formula  space group  functional  site moments (Cr) [μB]
rhombohedral Na₂AgCrBr₆  #146  r²SCAN+U+rVV10  2.96